Computed values

Task: estimate the r2SCAN+rVV10 with HSE06 band edges result for F-43m BeS(110) on F-43m BAs(110).
Answer: valence band offset Ev(BeS) − Ev(BAs) -2.59 eV and conduction band offset Ec(BeS) − Ec(BAs) -0.265 eV

Task: estimate the r2SCAN+rVV10 with HSE06 band edges result for CuGaS₂(110) covered by Sc₂Se₃(001).
Answer: valence band offset Ev(Sc₂Se₃) − Ev(CuGaS₂) 0.206 eV and conduction band offset Ec(Sc₂Se₃) − Ec(CuGaS₂) -0.729 eV

Q: What does r2SCAN+rVV10 with HSE06 band edges give for Sr₂NBr(10-14) covered by Ba₃P₄(010)?
A: The valence band offset Ev(Ba₃P₄) − Ev(Sr₂NBr) is 0.674 eV and the conduction band offset Ec(Ba₃P₄) − Ec(Sr₂NBr) is -1.13 eV.

Q: What does r2SCAN+rVV10 with HSE06 band edges give for P-3m1 Ho2O2Se(0001) on R-3c AlF3(0001), fit 2 (remark: 4f levels left out)?
A: The valence band offset Ev(Ho₂O₂Se) − Ev(AlF₃) is 8.02 eV and the conduction band offset Ec(Ho₂O₂Se) − Ec(AlF₃) is 0.233 eV.

Task: estimate the r2SCAN+rVV10 with HSE06 band edges result for Fd-3m Lu2Ti2O7(100) on P213 RuGe(100).
Answer: valence band offset Ev(Lu₂Ti₂O₇) − Ev(RuGe) -3.64 eV and conduction band offset Ec(Lu₂Ti₂O₇) − Ec(RuGe) 0.0826 eV

Task: estimate the r2SCAN+rVV10 with HSE06 band edges result for InF₃(01-12) covered by CdTe(110).
Answer: valence band offset Ev(CdTe) − Ev(InF₃) 5.11 eV and conduction band offset Ec(CdTe) − Ec(InF₃) -0.0383 eV

Q: What does r2SCAN+rVV10 with HSE06 band edges give for CuInSe₂(110) covered by Ag₂SO₄(011)?
A: The valence band offset Ev(Ag₂SO₄) − Ev(CuInSe₂) is -1.47 eV and the conduction band offset Ec(Ag₂SO₄) − Ec(CuInSe₂) is 0.952 eV.

Q: What does r2SCAN+rVV10 with HSE06 band edges give for I4/mmm Sr2TiO4(001) on R-3m KLaO2(10-14)?
A: The valence band offset Ev(Sr₂TiO₄) − Ev(KLaO₂) is 0.0279 eV and the conduction band offset Ec(Sr₂TiO₄) − Ec(KLaO₂) is -1.57 eV.